Computed values

crystal	space group	theory	remark	result
Al₃Nd₂Ge₄	Cmce	r2SCAN	-	elastic constant C44 61.5 GPa; elastic constant C55 43.3 GPa; elastic constant C66 45.5 GPa
BiBa₅SbO₂	P4/mmm	r2SCAN+rVV10	-	elastic constant C11 58.4 GPa; elastic constant C12 47.7 GPa; elastic constant C13 22.1 GPa; elastic constant C33 71.0 GPa; elastic constant C44 17.1 GPa; elastic constant C66 31.0 GPa
Zn₂Mg₅	C2/c	r2SCAN	elastically unstable	elastic constant C46 12.1 GPa
Nb₅HfC₆	C2/m	r2SCAN	-	elastic constant C11 570 GPa; elastic constant C12 153 GPa; elastic constant C13 179 GPa; elastic constant C22 574 GPa; elastic constant C23 178 GPa; elastic constant C33 547 GPa
C₄H₁₀N₃O₅P	P1̄	r2SCAN+rVV10	-	elastic constant C11 31.7 GPa; elastic constant C12 13.7 GPa; elastic constant C13 13.3 GPa; elastic constant C22 33.1 GPa; elastic constant C23 22.2 GPa; elastic constant C33 27.1 GPa
Sc₃AsSe₂	Immm	r2SCAN	-	elastic constant C11 151 GPa; elastic constant C12 32.3 GPa; elastic constant C13 72.2 GPa; elastic constant C22 212 GPa; elastic constant C23 34.2 GPa; elastic constant C33 144 GPa
Ce₂Br₅	P2₁/m	r2SCAN+U	-	elastic constant C46 -3.5 GPa
MgBaSiS₄	P2₁/m	r2SCAN	-	elastic constant C44 19.3 GPa; elastic constant C55 23.3 GPa; elastic constant C66 13.8 GPa; elastic constant C15 -12.5 GPa; elastic constant C25 -3.7 GPa; elastic constant C35 1.0 GPa
AlSr₃P₃	Pnma	r2SCAN+rVV10	-	elastic constant C11 70.1 GPa; elastic constant C12 33.6 GPa; elastic constant C13 28.6 GPa; elastic constant C22 105 GPa; elastic constant C23 26.7 GPa; elastic constant C33 82.1 GPa
MoBaON₂	C222₁	r2SCAN	-	elastic constant C11 170 GPa; elastic constant C12 76.6 GPa; elastic constant C13 46.9 GPa; elastic constant C22 255 GPa; elastic constant C23 66.1 GPa; elastic constant C33 258 GPa
Ti₃Mn₅Ca₇SrO₂₃	P1	r2SCAN+U	-	elastic constant C45 -0.3 GPa; elastic constant C46 4.6 GPa; elastic constant C56 0.3 GPa
Ca2P2O7	P21/c	r2SCAN	elastically unstable	elastic constant C46 -10.2 GPa
Ga₂MnSe₃S	P1	r2SCAN	-	elastic constant C11 57.5 GPa; elastic constant C12 26.8 GPa; elastic constant C13 34.1 GPa; elastic constant C22 57.5 GPa; elastic constant C23 33.9 GPa; elastic constant C33 60.9 GPa
β-AuSe	-	r2SCAN+rVV10	-	elastic constant C44 19.7 GPa; elastic constant C55 19.0 GPa; elastic constant C66 5.2 GPa; elastic constant C15 -14.1 GPa; elastic constant C25 7.6 GPa; elastic constant C35 -5.4 GPa
ScMgAu4Al2	R-3m	r2SCAN	-	elastic constant C11 174 GPa; elastic constant C12 101 GPa; elastic constant C13 99.1 GPa; elastic constant C33 138 GPa; elastic constant C44 27.2 GPa; elastic constant C14 -14.6 GPa
CaBi2Ta2O9	C2/m	r2SCAN	-	elastic constant C46 -20.3 GPa
KSbP₂S₆	P2₁	r2SCAN	-	elastic constant C46 2.7 GPa
PdPt6Sn	P4/mmm	r2SCAN	-	elastic constant C11 282 GPa; elastic constant C12 208 GPa; elastic constant C13 212 GPa; elastic constant C33 292 GPa; elastic constant C44 61.3 GPa; elastic constant C66 59.9 GPa
MoSe₂	P6̄m2	r2SCAN+rVV10	elastically unstable	elastic constant C11 169 GPa; elastic constant C12 40.2 GPa; elastic constant C13 5.6 GPa; elastic constant C33 34.7 GPa; elastic constant C44 -7.5 GPa
Fe5Rh	C2/m	r2SCAN	-	elastic constant C44 121 GPa; elastic constant C55 93.4 GPa; elastic constant C66 111 GPa; elastic constant C15 -29.1 GPa; elastic constant C25 2.6 GPa; elastic constant C35 31.9 GPa
Zr2Cr3Mn	C2/m	r2SCAN	-	elastic constant C46 -0.6 GPa
FeBa₂SbS₅	Pnma	r2SCAN+rVV10	-	elastic constant C44 31.2 GPa; elastic constant C55 17.0 GPa; elastic constant C66 15.8 GPa
Ir₅PtS₈	F4̄3m	r2SCAN	-	elastic constant C11 150 GPa; elastic constant C12 168 GPa; elastic constant C44 32.6 GPa
Ga₄Ru₂Zr₃	C2/m	r2SCAN	-	elastic constant C11 169 GPa; elastic constant C12 133 GPa; elastic constant C13 78.9 GPa; elastic constant C22 217 GPa; elastic constant C23 96.6 GPa; elastic constant C33 241 GPa